compound, space group, theory, result
Zr₂Te₂Se, "P-3m1, trigonal", r2SCAN+rVV10, exfoliation energy normalised by in-plane area 21.3 meV Å⁻²; E_exf per atom 57 meV/atom; exfoliation energy for a more favorable stacking order 22.0 meV Å⁻²; density of states D(E_F) of the free-standing layer 0.38 per eV per atom; monolayer WF 4.88 eV
NiPdS4, C2/c, r2SCAN+rVV10, exfoliation energy normalised by in-plane area 24.3 meV Å⁻²; E_exf per atom 122 meV/atom; single-layer ionization energy (IE) 5.52 eV; monolayer electron affinity 5.06 eV
Mn₂VSe₆, "C2/m, monoclinic", r2SCAN+rVV10, exfoliation energy normalised by in-plane area 20.6 meV Å⁻²; E_exf per atom 73 meV/atom; exfoliation energy for a more favorable stacking order 22.4 meV Å⁻²; density of states D(E_F) of the free-standing layer 0.30 per eV per atom; valence–conduction band overlap in the monolayer 0.65 eV
CoNbTe₂, "Cmce, orthorhombic", r2SCAN+rVV10, "exfoliation energy normalised by in-plane area 24.9 meV Å⁻²; E_exf per atom 77 meV/atom; density of states D(E_F) of the free-standing layer 0.53 per eV per atom; monolayer WF 4.49 eV; single-layer thickness (outermost atoms, center to center) 4.68 Å"
Ni3P2Se8, P-3m1, r2SCAN+rVV10, "exfoliation energy normalised by in-plane area 28.2 meV Å⁻²; E_exf per atom 97 meV/atom; single-layer ionization energy (IE) 5.79 eV; monolayer electron affinity 4.83 eV; single-layer thickness (outermost atoms, center to center) 9.15 Å"
RhSbBr₆, "C2, monoclinic", r2SCAN+rVV10, exfoliation energy normalised by in-plane area 12.7 meV Å⁻²; E_exf per atom 62 meV/atom; single-layer ionization energy (IE) 6.33 eV
SrPd₂F₆, "C2/m, monoclinic", r2SCAN+rVV10, exfoliation energy normalised by in-plane area 19.3 meV Å⁻²; E_exf per atom 55 meV/atom; exfoliation energy for a more favorable stacking order 20.5 meV Å⁻²; single-layer ionization energy (IE) 6.99 eV
HfSnSe₃, "P2₁/m, monoclinic", r2SCAN+rVV10, exfoliation energy normalised by in-plane area 16.9 meV Å⁻²; E_exf per atom 48 meV/atom; exfoliation energy for a more favorable stacking order 17.6 meV Å⁻²
C₁₀H₈CdN₆S₂, "Cmce, orthorhombic", r2SCAN+rVV10, exfoliation energy normalised by in-plane area 20.6 meV Å⁻²; E_exf per atom 33 meV/atom; single-layer ionization energy (IE) 5.08 eV; monolayer electron affinity 2.86 eV
BaSrPtAl, "R3m, rhombohedral", r2SCAN+rVV10, exfoliation energy normalised by in-plane area 38.6 meV Å⁻²; E_exf per atom 159 meV/atom; density of states D(E_F) of the free-standing layer 0.94 per eV per atom; work function difference ΔΦ between the two faces of the monolayer 0.02 eV; net moment μ_net of the free-standing layer 0.31 μB per formula unit
AmSI, "R-3m, rhombohedral", r2SCAN+rVV10, exfoliation energy normalised by in-plane area 13.1 meV Å⁻²; E_exf per atom 39 meV/atom; single-layer ionization energy (IE) 5.69 eV
PtP₂S₆, "C2, monoclinic", r2SCAN+rVV10, exfoliation energy normalised by in-plane area 17.3 meV Å⁻²; E_exf per atom 56 meV/atom; single-layer ionization energy (IE) 6.43 eV
PbMgI₄, "C2/m, monoclinic", r2SCAN+rVV10, exfoliation energy normalised by in-plane area 11.1 meV Å⁻²; E_exf per atom 62 meV/atom; exfoliation energy for a more favorable stacking order 11.3 meV Å⁻²
LiPtBr₄, "P2₁/c, monoclinic", r2SCAN+rVV10, exfoliation energy normalised by in-plane area 15.1 meV Å⁻²; E_exf per atom 63 meV/atom; single-layer ionization energy (IE) 6.34 eV
InP₂S₆, "R3, rhombohedral", r2SCAN+rVV10, exfoliation energy normalised by in-plane area 16.1 meV Å⁻²; E_exf per atom 56 meV/atom; density of states D(E_F) of the free-standing layer 0.61 per eV per atom; monolayer WF 6.70 eV; net moment μ_net of the free-standing layer 0.91 μB per formula unit
CoPt₃Se₈, "R-3m, rhombohedral", r2SCAN+rVV10, exfoliation energy normalised by in-plane area 27.7 meV Å⁻²; E_exf per atom 107 meV/atom; exfoliation energy for a more favorable stacking order 36.0 meV Å⁻²; density of states D(E_F) of the free-standing layer 0.62 per eV per atom; monolayer WF 5.80 eV